DFT results

Al3PAs2 (space group I-4m2), -0.75% [100] uniaxial strain | RPBE | energy difference ΔE with respect to the unstrained lattice 0.458 meV atom⁻¹ | σ (uniaxial, tension positive) -0.838 GPa
ordered MoS0.5Se1.5 (space group Imm2), +1% biaxial strain parallel to (010) | GFN1-xTB (tight binding) (remark: doubtful: it relaxed to a cell whose proportions differ from the given one's by over 8%) | calculated E_g (direct) 0.885 eV
TiO2 (space group P3221) | rigid-ion Morse (force field) | lowest Γ-point phonon frequency excluding acoustic modes (imaginary reported as negative) 24.53 cm^-1
CsCl-type CsH, shear strain of +2.25% between the [110] and [001] directions | revPBE | direction-averaged hole mass m_h (harmonic mean) 0.538 m_e
BaSb2 (space group P21/m) | GGA-PBEsol | atomic volume 34.2 Å³ per atom
FePSe3 (space group R-3), -1.5% biaxial strain in the (0001) plane, other dimensions held | PBE+D3(BJ) (remark: doubtful) | mean nearest-neighbor separation 2.289 Å | minimum first-shell coordination distance d_min of Fe 2.366 Å | maximum distance from Fe to its first-shell neighbors 2.384 Å
CdZnSSe (space group R3m), at the lattice parameters of HgZnSSe | RPBE | Hill-averaged shear modulus G_H 18.01 GPa | Young's modulus E in the Hill approximation 48.18 GPa | elastic stiffness coefficient c11 80.69 GPa | elastic stiffness coefficient c12 36.75 GPa | elastic stiffness coefficient c13 30.80 GPa
NiCuAl3 (space group I4mm) | r²SCAN | calculated bandgap 0.00 eV
Ga2Se3 (space group P6_122) | RPBE | calculated bandgap 1.33 eV; vs experimental value: Ga2Se3 (phase not stated): band gap = 1.9 eV
TaWTe4 (space group P-6m2), -3% biaxial strain parallel to (0001) | DFT-LDA | DOS within ~0.2 eV of E_F 0.712 states/eV per atom | energy difference ΔE with respect to the unstrained lattice 25.71 meV atom⁻¹ | average in-plane stress (tensile positive) -5.402 GPa
In2O3 (space group Pbcn) | HSE06@PBE | calculated E_g (direct) 2.416 eV; vs experimental value: In2O3 (cubic bixbyite, Ia-3): optical gap = 3.75 eV
Tl2N2O3S3 (space group Pm) | GGA-PBEsol (remark: doubtful) | m_e* 0.96 m_e
TiSnS4, sheet, -1.2% biaxial strain in its plane | GGA-PBE | E_vac − E_F 6.29 eV
AlNbO4 (space group Cmmm), +2.4% biaxial strain in the (010) plane | GGA-PBE | energy difference ΔE with respect to the unstrained lattice 18.76 meV atom⁻¹ | average in-plane stress (tensile positive) 11.63 GPa
Ca5Ge3H (space group I4/mcm), shear strain of +6.75% between the [100] and [001] directions | PBE+D3(BJ) | energy difference ΔE with respect to the unstrained lattice 11.32 meV atom⁻¹ | τ 2.365 GPa
Mg2Ni2Nb2O9 (space group P-3c1) | PBE+U | magnetic moment 0.00 Bohr magnetons per atom
LiCaInF6 (space group P-31c) | PET-MAD-S 1.6 (machine-learned potential) | enthalpy of formation -3.38 eV atom⁻¹
PtNiSi (space group I-4m2) | WC (remark: doubtful: it includes the strain energy of another functional's geometry) | enthalpy of formation -0.61 eV atom⁻¹
alpha-Mg3Sb2, (11-20)-plane biaxial strain: +1%, cell clamped out of plane | PET-OMat-S (machine-learned potential) | energy difference ΔE with respect to the unstrained lattice 1.442 meV atom⁻¹ | average in-plane stress (tensile positive) 0.864 GPa
ordered ZnS0.5Te0.5 (space group P-4m2) | Stillinger-Weber (force field) | lowest Γ-point phonon frequency excluding acoustic modes (imaginary reported as negative) 121.1 cm^-1
ordered Ge0.25Si0.75O2 (space group Cmmm), +2.4% biaxial strain parallel to (001) | GGA-PBEsol | atomic volume 8.5 Å³ per atom
HfNbCN (space group R3m) | PET-OMat-S (machine-learned potential) | atomic volume 11.7 Å³ per atom
rutile NbO2 | GGA-PBE (remark: doubtful: it includes the strain energy of another functional's geometry) | enthalpy of formation -2.54 eV atom⁻¹; vs experimental value: formation enthalpy = -2.75 eV/atom (rutile type)
LiGaSe2 (space group R3m) | SevenNet-0 (machine-learned potential) | elastic stiffness coefficient c44 10.50 GPa
NaSbTe2 (space group R-3m) | PET-OMat-S (machine-learned potential) | Θ_D (elastic) 180.2 K
rutile WO2 (space group P42/mnm) | r²SCAN (remark: doubtful) | DOS within ~0.4 eV of E_F 0.259 states/eV per atom
Ga2PAs (space group P-4m2), +0.75% shear strain between [110] and [001] | GGA-PBE | energy difference ΔE with respect to the unstrained lattice 0.226 meV atom⁻¹ | τ 0.429 GPa
ordered Ta0.2Nb0.8P (space group C2/m) | GGA-PBEsol | mass per unit volume 7.389 g/cm3 | mean nearest-neighbor separation 2.462 Å | lattice constant a 11.90 Å | lattice constant b 3.499 Å | cell length c 8.639 Å | interaxial angle β in the conventional cell 117.9 degrees
CdMg4S3Se2 (space group R3m) | r²SCAN | calculated bandgap 2.70 eV
Al6N5P (space group Cm) | GGA-PBE | m_e* 0.27 m_e
MgSiO3 (space group Cm) | GGA-PBE | enthalpy of formation -2.49 eV atom⁻¹; vs experimental value: MgSiO3 (enstatite, Pbca): formation enthalpy = -1548.9 kJ/mol, or -3.2107 eV/atom (298 K)
ordered NaCl0.6Br0.4 (space group Immm), at the lattice parameters of Ag5Cl3Br2 | PBE+rVV10L+U | m_e* 0.35 m_e